| Compound | Space group | System | Theory | Remark | Result |
|---|---|---|---|---|---|
| baddeleyite-type hafnium(IV) oxide | - | F atom occupying an O lattice site neighboring an O-site vacancy, on the O site with 4 Hf neighbours at a mean 2.20 Å and the O site with 3 Hf neighbours at a mean 2.08 Å, net spin 1 μB at charge 0 and 0 μB at charge -1 | DD-r²SCAN | such barriers missed their lab check, and real ones can be far lower | classical capture barrier from the configuration-coordinate curves (electron capture at charge 0) 0.00 eV; Marcus capture barrier (electron capture at charge 0) 0.00 eV |
| hafnon (hafnium(IV) silicate) | - | Si-site vacancy, net spin 2 μB at charge -2 and 1 μB at charge -3 | HISS | one charge is never the lowest (negative U); the spin is unsure; from an extrapolated curve; such barriers missed their lab check, and real ones can be far lower | classical capture barrier from the configuration-coordinate curves (electron capture at charge -2) 1.50 eV; classical capture barrier from the configuration-coordinate curves (hole capture at charge -3) 0.52 eV |
| diamond cubic elemental silicon | Fd-3m | substitutional Pt dopant neighboring an interstitial Na atom, net spin 0 μB at charge +1 and 1 μB at charge 0 | HISS | the spin is unsure; the carrier changes its orbital on the way; from an extrapolated curve; such barriers missed their lab check, and real ones can be far lower | classical capture barrier from the configuration-coordinate curves (electron capture at charge +1) 0.85 eV |
| hexagonal gallium mononitride | - | Ga on the N site, net spin 1 μB at charge -1 and 0 μB at charge -2 | HISS | the carrier changes its orbital on the way; such barriers missed their lab check, and real ones can be far lower | classical capture barrier from the configuration-coordinate curves (electron capture at charge -1) 0.00 eV; Marcus capture barrier (electron capture at charge -1) 0.00 eV |
| monoclinic gallium sesquioxide | - | Fe atom occupying a Ga lattice site, on the Ga site with 6 O neighbours at a mean 2.00 Å, net spin 4 μB at charge +1 and 5 μB at charge 0 | r2SCAN | the spin is unsure; the host also self-traps holes; from an extrapolated curve; such barriers missed their lab check, and real ones can be far lower | classical capture barrier from the configuration-coordinate curves (hole capture at charge 0) 0.04 eV; Marcus capture barrier (hole capture at charge 0) 0.05 eV |
| α-aluminum(III) oxide | R-3c | P atom occupying an O lattice site, net spin 0 μB at charge +5 and 1 μB at charge +4 | HISS | it has rearranged away from the named sites; an unsure charge correction; such barriers missed their lab check, and real ones can be far lower | classical capture barrier from the configuration-coordinate curves (hole capture at charge +4) 0.31 eV; Marcus capture barrier (hole capture at charge +4) 0.31 eV |
| β-trisilicon tetranitride | - | N-site vacancy, on the N site with 3 Si neighbours at a mean 1.73 Å, net spin 0 μB at charge +3 and 1 μB at charge +2 | DD-r²SCAN | one charge is never the lowest (negative U); from an extrapolated curve; such barriers missed their lab check, and real ones can be far lower | classical capture barrier from the configuration-coordinate curves (electron capture at charge +3) 1.49 eV |
| diamond-cubic germanium | - | C-vacancy complex, net spin 1 μB at charge -1 and 2 μB at charge -2 | DD-r²SCAN | the spin is unsure; depends on the cell's size; from an extrapolated curve; such barriers missed their lab check, and real ones can be far lower | classical capture barrier from the configuration-coordinate curves (electron capture at charge -1) 0.19 eV |
| alpha-quartz SiO2 | P3221 | interstitial H next to interstitial H, net spin 1 μB at charge -1 and 0 μB at charge -2 | HSE06 | one charge is never the lowest (negative U); the pair isn't bound at some charges; one vibration describes it poorly; such barriers missed their lab check, and real ones can be far lower | classical capture barrier from the configuration-coordinate curves (electron capture at charge -1) 0.05 eV; Marcus capture barrier (electron capture at charge -1) 0.02 eV; Marcus capture barrier (hole capture at charge -2) 1.05 eV |
| monoclinic ZrO2 | P21/c | Re on Zr's site, net spin 1 μB at charge -4 and 0 μB at charge -5 | r2SCAN | one charge is never the lowest (negative U); such barriers missed their lab check, and real ones can be far lower | classical capture barrier from the configuration-coordinate curves (electron capture at charge -4) 0.11 eV; Marcus capture barrier (electron capture at charge -4) 0.11 eV |
| InGaZnO4 | P2/m | Se on O's site, with its cations ordered, on the O site with 2 Ga + 2 Zn neighbours at a mean 2.03 Å, net spin 0 μB at charge +2 and 1 μB at charge +1 | HISS | one charge is never the lowest (negative U); one vibration describes it poorly; from an extrapolated curve; such barriers missed their lab check, and real ones can be far lower | classical capture barrier from the configuration-coordinate curves (electron capture at charge +2) 0.14 eV; Marcus capture barrier (electron capture at charge +2) 0.02 eV; Marcus capture barrier (hole capture at charge +1) 0.04 eV |
| CuAu-type InGaAs2 | - | Pt atom occupying a Ga lattice site, net spin 0 μB at charge +1 and 1 μB at charge 0 | r2SCAN | the spin is unsure; such barriers missed their lab check, and real ones can be far lower | classical capture barrier from the configuration-coordinate curves (electron capture at charge +1) 0.07 eV; Marcus capture barrier (electron capture at charge +1) 0.09 eV; Marcus capture barrier (hole capture at charge 0) 0.01 eV |
| bixbyite In2O3 | Ia-3 | vacancy of In, on the In site with 6 O neighbours at a mean 2.18 Å, net spin 1 μB at charge -2 and 0 μB at charge -3, in a metastable form at charge -2 | HSE06 | one charge is never the lowest (negative U); the carrier changes its orbital on the way; such barriers missed their lab check, and real ones can be far lower | classical capture barrier from the configuration-coordinate curves (electron capture at charge -2) 0.02 eV; Marcus capture barrier (electron capture at charge -2) 0.01 eV |
| cubic indium monophosphide | F-43m | Li atom occupying an In lattice site, net spin 0 μB at charge 0 and 1 μB at charge -1 | DD-r²SCAN | the carrier changes its orbital on the way; one vibration describes it poorly; one charge would lose its carrier to a band; from an extrapolated curve; such barriers missed their lab check, and real ones can be far lower | classical capture barrier from the configuration-coordinate curves (electron capture at charge 0) 0.21 eV; Marcus capture barrier (electron capture at charge 0) 0.00 eV; classical capture barrier from the configuration-coordinate curves (hole capture at charge -1) 0.74 eV; Marcus capture barrier (hole capture at charge -1) 0.44 eV |
| 2H-aluminium nitride | - | Ru atom occupying an Al lattice site, net spin 1 μB at charge 0 and 2 μB at charge -1 | DD-r²SCAN | the spin is unsure; such barriers missed their lab check, and real ones can be far lower | classical capture barrier from the configuration-coordinate curves (electron capture at charge 0) 1.36 eV; Marcus capture barrier (electron capture at charge 0) 1.34 eV |
| 4H-carborundum | - | interstitial Ag atom, net spin 0 μB at charge +1 and 1 μB at charge 0 | HISS | one charge is never the lowest (negative U); one vibration describes it poorly; from an extrapolated curve; such barriers missed their lab check, and real ones can be far lower | classical capture barrier from the configuration-coordinate curves (electron capture at charge +1) 0.23 eV; Marcus capture barrier (electron capture at charge +1) 0.04 eV; Marcus capture barrier (hole capture at charge 0) 0.44 eV |